DFT results

| formula | symmetry | system | method | remark | result |
|---|---|---|---|---|---|
| dangling bond of N3≡Ga• type near the GaN(1-100)/SiO$_{2}$ interface | - | 0.7 Å into the GaN from interface 2, total charge 0, reaction: Ga• + H2 → Ga-H + H | HSE06 | one path at one site in one model; a doubtful saddle; no saddle lies above both ends; not checked against measurements | apparent reaction barrier measured from the isolated neutral dangling bond and gaseous H$_{2}$ 1.34 eV |
| single Ca atom on freestanding pristine graphene | - | - | HSE06+rVV10 on r²SCAN+rVV10 geometries | the same calculation in r2SCAN+rVV10 missed its lab check; may not be converged | binding energy at the global-minimum site with respect to the free atom, positive if bound 0.90 eV; energy at the penetration transition state, referenced to the free atom 11.12 eV |
| SiH$_{2}$F* → SiHF* + H* on the Si-terminated TaSi$_{2}$(10-12) surface | - | - | r²SCAN+rVV10//rev-vdW-DF2 | the same calculation in rev-vdW-DF2 missed its lab check; the surface itself rearranges | E$_{TS}$ − E$_{IS}$, with the adsorbed reactant as initial state 0.25 eV |
| pristine (100)-oriented Si$_{0.5}$Ge$_{0.5}$ surface with p(2×2)-ordered asymmetric dimers | - | recoil ejection of Ge from the surface, kick 25° from the outward normal at a random open azimuth to the Ge atom, which has 2 Ge-Ge and 1 Ge-Si bonds to the surface and is outermost, 1.22 nm² cell at 0 K | RPBE on r²SCAN geometries | not checked against measurements | ΔE for removal of neutral Ge to infinity (all atoms frozen) 4.74 eV |
| PtAl | #198 | Al monovacancy | r²SCAN | this method missed its lab check on diffusion in compounds | effective defect formation energy in the stoichiometric compound at 300 °C 1.65 eV |
| LaRu2Al2B | P4/mmm | r2SCAN structure | PBEsol + Boltzmann transport with a constant relaxation time | the same calculation in r2SCAN missed its lab check on Hall coefficients for a constant mean free path | 295 K ordinary Hall coeff. (low field, B along a, − for electrons, + for holes) 7.87 ×10⁻¹⁰ m³/C; low-field ordinary Hall coefficient R$_{H}$ at 295 K for B ∥ c 2.09 ×10⁻¹⁰ m³/C; orientationally averaged weak-field ordinary Hall coefficient at 295 K 5.94 ×10⁻¹⁰ m³/C |
| the gas-phase abstraction SiH2I2 + Cl → SiHI2 + HCl | - | - | r²SCAN-D4//ωB97X-D3(BJ) | the same calculation in ωB97M-V missed its lab check on activation energies; a lower saddle may exist | enthalpic barrier at 298 K from infinitely separated reactants along the doublet reaction path -15.1 kJ mol⁻¹ |
| gas-phase dissociative ionization e⁻ + TeMeBr → TeMe⁺ + Br + 2 e⁻ | - | - | PBE0-D3(BJ)//ωB97X-D3(BJ) | not checked against measurements | E$_{th}$ (thermochemical, 0 K) 10.54 eV |